First-principles data

Nb2Ta3 (C2/m) / DFT-r2SCAN / crystal density: 13.41 g/cm³ / mean nearest-neighbour distance: 2.839 angstrom / cell parameter a: 13.63 angstrom / b-axis length: 4.664 angstrom / c: 2.868 angstrom / β (conventional cell): 98.28 °
BaSn2S3 (P-3m1) / DFT-r2SCAN / crystal density: 4.737 g/cm³ / mean nearest-neighbour distance: 2.992 angstrom / cell parameter a: 4.275 angstrom / c: 10.43 angstrom / Ba-site bond length averaged over the 6 nearest neighbours: 3.130 angstrom [lab value: BaSn2S3 (β, orthorhombic): density = 4.819 g/cm³ (powder, experimental, below X-ray density)]
Na2BiH (I4mm) / DFT-r2SCAN / crystal density: 3.914 g/cm³ / mean nearest-neighbour distance: 2.298 angstrom / cell parameter a: 5.556 angstrom / c: 7.036 angstrom / first-shell ⟨d⟩ at the Bi site: 1.817 angstrom
AlCdInO4 (R3m) / DFT-PBEsol / crystal density: 6.185 g/cm³ / mean nearest-neighbour distance: 1.995 angstrom / cell parameter a: 3.313 angstrom / c: 26.96 angstrom / Al-site bond length averaged over the 5 nearest neighbours: 1.896 angstrom